Simulation summary

Formula; Case; Theory; Remark; Result
clean (0001)-oriented α-Al2O3 surface; N atom (bonded to 2 C and Zr) of intact adsorbed Zr(NEtMe)4, adsorbed at a surface density of 0.73 × 10¹⁴ per cm²; r2SCAN ΔSCF on r2SCAN+rVV10 geometries; its lab check passed, but had no case like this; nitrogen 1s ionisation energy referred to the adsorbate-free surface's vacuum level after calibration against a single measured line 402.68 eV
AlN(0001), with OH on three in four of the top Al atoms and H2O on the rest; "surface N atom (bonded to 4 Al; 2.4 Å below the surface's top heavy atom; one of 12 alike)"; r2SCAN ΔSCF on r2SCAN+rVV10 geometries; "its lab check passed, but had no case like this; the slab has an unscreened polarization field; the surface is metastable, as it has a lower form"; "N 1s BE (vs. E_vac, one-point calibration to experiment) 401.63 eV; final-state relaxation term in BE(N 1s) − BE(substrate N 1s) 0.19 eV"